First-principles data

AlB2Ir5Mg2 in P4/mbm, #127, neutral iridium vacancy defect (14-fold site), 40-atom cell, chemical potentials of the pure elements by SevenNet-l3i5 (machine-learned potential) -> E_form 1.48 eV
Mg14SnY in P-6m2, #187, neutral interstitial hydrogen atom, 32-atom cell, chemical potentials of the pure elements by HSE (remark: doubtful: it includes the strain energy of another functional's geometry) -> E_form -0.32 eV
CdGeO6Te in P312, #149, neutral oxygen vacancy defect, 27-atom cell, chemical potentials of the pure elements by BEEF-vdW (remark: doubtful: it includes the strain energy of another functional's geometry) -> E_form 2.50 eV
HfS2Se2Zr in P2/m, #10, neutral hafnium vacancy defect (next to 2 S and 4 Se), 24-atom cell, chemical potentials of the pure elements by PET-OMAD-S+D3(BJ) (machine-learned potential) -> E_form 7.36 eV
In3PdPt12 in P4/mmm, #123, neutral indium vacancy defect (site 2 of 2), 32-atom cell, chemical potentials of the pure elements by r2SCAN+SOC (remark: doubtful: it includes the strain energy of another functional's geometry) -> E_form 2.67 eV
C5NbTa2V2 in R-3m, #166, neutral niobium on the vanadium site, 40-atom cell, chemical potentials of the pure elements by GGA-PBEsol -> E_form -0.10 eV
Al4Co2CuRu in R-3m, #166, neutral cobalt vacancy defect, 32-atom cell, chemical potentials of the pure elements by HSE (remark: doubtful: it includes the strain energy of another functional's geometry) -> E_form 0.17 eV
AuCu2GeTe4 in I-42m, #121, neutral copper vacancy defect, 32-atom cell, chemical potentials of the pure elements by SG4 (remark: doubtful: it includes the strain energy of another functional's geometry) -> E_form 0.70 eV
Ba3In3Ga2 in P63/mmc, neutral N interstitial, 32-atom cell, from the pure elements by r²SCAN -> E_form -0.23 eV
AuGaSrZn2 in I4mm, #107, neutral gallium self-interstitial, 25-atom cell, chemical potentials of the pure elements by HSE (remark: doubtful: it includes the strain energy of another functional's geometry) -> E_form 1.43 eV
SnTa3 in P4/mmm, #123, neutral tin on the tantalum site (site 1 of 2), 32-atom supercell, Sn-rich conditions by r2SCAN+SOC -> E_form 1.07 eV
Ag3Au in C2/m, #12, neutral silver vacancy defect (next to 8 Ag and 4 Au), 36-atom supercell, Ag-rich conditions by vdW-DF-C09 (remark: doubtful: it includes the strain energy of another functional's geometry) -> E_form 1.35 eV
CaPtAs in P-6m2, neutral Pt-on-As antisite (site 2 of 2), 36-atom cell, from the pure elements by r2SCAN-L (remark: doubtful: it includes the strain energy of another functional's geometry) -> E_form 1.50 eV
Ir7V in Fm-3m, #225, neutral interstitial oxygen atom, 32-atom supercell, Ir-rich conditions by vdW-DF-cx (remark: doubtful: it includes the strain energy of another functional's geometry) -> E_form 0.74 eV
MnFePtNi in Imm2, neutral Pt vacancy, 32-atom cell, from the pure elements by PET-OMat-S (machine-learned potential) -> E_form 3.16 eV
BGaPSb in Cm, #8, neutral antimony vacancy defect (site 2 of 3), 24-atom cell, chemical potentials of the pure elements by r²SCAN -> E_form 1.75 eV